Simulation summary

* BaMo$_{2}$O$_{11}$Se$_{2}$ (No. 36): r²SCAN average second-order on-site IFC of Ba atoms 75 N/m, average second-order on-site IFC of Mo atoms 741 N/m, average second-order on-site IFC of Se atoms 524 N/m, average second-order on-site IFC of O atoms 249 N/m
* CuBiF$_{6}$ (No. 148): r²SCAN atomic volume 14.3 Å3/atom
* orthorhombic barium disilicide (No. 62): r²SCAN largest phonon frequency in the Brillouin zone 507 cm^-1, average phonon frequency 191 cm^-1, T$_{D}$ derived from the average phonon frequency 367 K, widest phononic band gap 122 cm^-1, zero-point energy 35.6 meV per atom, isochoric specific heat capacity (298 K) 0.351 J g⁻¹ K⁻¹ [expt.: Debye temperature 260 K]
* Ba$_{3}$SeF$_{3}$ (No. 148), at 300 kelvin: r2SCAN+rVV10 lattice thermal conductivity along the a axis 3.0 W/m·K, LTC along the b-axis 3.0 W/m·K, phonon thermal conductivity parallel to c 3.1 W/m·K
* Hf2Ga3 (Fdd2): r²SCAN ΔH$_{f}$ -0.56 eV per atom
* indium monotelluride (No. 166), at 600 kelvin: r2SCAN+rVV10 median v$_{g}$ (heat carriers, highest-κ direction) 1.2 km/s, median lifetime of phonons carrying heat along the best-conducting direction 25 ps
* C15 Co$_{2}$Nb (No. 227), at 300 kelvin: r²SCAN cubic anharmonic force as a percentage of the harmonic force at classical thermal displacements 11, four-phonon percentage of the total scattering rate of heat-carrying phonons 5, wave-like tunneling share of κ$_{L}$ in percent 1
* Cd$_{3}$MgTe$_{4}$ (No. 121), n-type carriers: r2SCAN + SOC S (900 K, doping 1e+18 cm⁻³) -382 μV K⁻¹, S (900 K, doping 1e+19 cm⁻³) -196 μV K⁻¹, S (900 K, doping 1e+20 cm⁻³) -75 μV K⁻¹